Calculated properties

When Cs12PaO7 (R-3, rhombohedral) is calculated with r2SCAN+rVV10, the nearest neighbours (Pa–O) is 2.21 Å and the nearest neighbours (Cs–O) is 2.79 Å.

When SrBiTeO6 (P-31c, trigonal) is calculated with r2SCAN, the nearest neighbours (Te–O) is 1.94 Å, the nearest neighbours (Bi–O) is 2.24 Å and the nearest neighbours (Sr–O) is 2.56 Å.

When NaLi3U2S6 (C2/m, monoclinic) is calculated with r2SCAN, the nearest neighbours (U–S) is 2.56 Å, the nearest neighbours (Li–S) is 2.59 Å and the nearest neighbours (Na–S) is 2.81 Å.

When RbNiP (P21/m, monoclinic) is calculated with r2SCAN+rVV10, the nearest neighbours (Ni–P) is 2.22 Å and the nearest neighbours (Rb–P) is 3.39 Å.

We ran r2SCAN+rVV10 on CuPdS4 (P-1) and found that its nearest neighbours (S–S) is 2.05 Å, its nearest neighbours (Cu–S) is 2.31 Å and its nearest neighbours (Pd–S) is 2.33 Å.

We ran r2SCAN on Ag2RhV2Se6 (P-1) and found that its nearest neighbours (V–Se) is 2.38 Å, its nearest neighbours (Ag–Se) is 2.48 Å and its nearest neighbours (Rh–Se) is 2.48 Å.

We ran r2SCAN on Y3GaN (Cmcm) and found that its nearest neighbours (Y–N) is 2.44 Å and its nearest neighbours (Y–Ga) is 3.01 Å.

When Cs2AcPu3O12 (P-1, triclinic) is calculated with r2SCAN, the nearest neighbours (Pu–O) is 1.80 Å, the nearest neighbours (Ac–O) is 2.64 Å and the nearest neighbours (Cs–O) is 2.92 Å.

When CoF3 (P3121, trigonal) is calculated with r2SCAN+U, the nearest neighbours (Co–F) is 1.84 Å.

We ran r2SCAN on K3Na2BiF9 (P-3m1) and found that its nearest neighbours (Bi–F) is 2.13 Å, its nearest neighbours (Na–F) is 2.18 Å and its nearest neighbours (K–F) is 2.57 Å.

When BaMg2IrGa (P4/mmm) is calculated with r2SCAN, the nearest neighbours (Ir–Ga) is 2.43 Å, the nearest neighbours (Mg–Ir) is 2.54 Å and the nearest neighbours (Ba–Mg) is 3.52 Å.

When Sr5In2N4 (Cmce, orthorhombic) is calculated with r2SCAN, the nearest neighbours (In–N) is 2.18 Å and the nearest neighbours (Sr–N) is 2.56 Å.

When MoNiAsO (Pmmn) is calculated with r2SCAN, the nearest neighbours (Mo–O) is 2.09 Å and the nearest neighbours (Ni–As) is 2.23 Å.

We ran r2SCAN on Ba5Ge2As (I4/mcm, tetragonal) and found that its nearest neighbours (Ge–Ge) is 2.66 Å, its nearest neighbours (Ba–Ge) is 3.42 Å and its nearest neighbours (Ba–As) is 3.61 Å.

We ran r2SCAN+U on FrCuMnF6 (P-1, triclinic) and found that its nearest neighbours (Mn–F) is 1.84 Å, its nearest neighbours (Cu–F) is 1.87 Å and its nearest neighbours (Fr–F) is 3.16 Å.

We ran r2SCAN on PuNF (P4/nmm, tetragonal) and found that its nearest neighbours (Pu–N) is 2.26 Å and its nearest neighbours (Pu–F) is 2.57 Å.

When Pr6RhBr10 (P-1, triclinic) is calculated with r2SCAN+rVV10, the nearest neighbours (Pr–Rh) is 2.74 Å and the nearest neighbours (Pr–Br) is 2.91 Å.

We ran r2SCAN on BiMgF6 (R-3, rhombohedral) and found that its nearest neighbours (Mg–F) is 1.98 Å and its nearest neighbours (Bi–F) is 2.14 Å.

When Rb2CaPd3F12 (P-1) is calculated with r2SCAN, the nearest neighbours (Pd–F) is 1.93 Å, the nearest neighbours (Ca–F) is 2.19 Å and the nearest neighbours (Rb–F) is 2.80 Å.

We ran r2SCAN on CsV4S8 (C2, monoclinic) and found that its nearest neighbours (V–S) is 2.24 Å and its nearest neighbours (Cs–S) is 3.46 Å.

We ran r2SCAN on Y6Pt2AsSe3 (C2/m) and found that its nearest neighbours (Y–Pt) is 2.82 Å, its nearest neighbours (Y–As) is 2.86 Å and its nearest neighbours (Y–Se) is 2.91 Å.

When Na4UPu3S8 (R-3m) is calculated with r2SCAN, the nearest neighbours (U–S) is 2.80 Å, the nearest neighbours (Pu–S) is 2.81 Å and the nearest neighbours (Na–S) is 2.95 Å.

When CaLa7Mn8O24 (P4/mmm, tetragonal) is calculated with r2SCAN+U, the nearest neighbours (Mn–O) is 1.96 Å, the nearest neighbours (Ca–O) is 2.40 Å and the nearest neighbours (La–O) is 2.43 Å.

We ran r2SCAN on LiPuNS (R-3m, rhombohedral) and found that its nearest neighbours (Pu–N) is 2.24 Å and its nearest neighbours (Li–S) is 2.38 Å.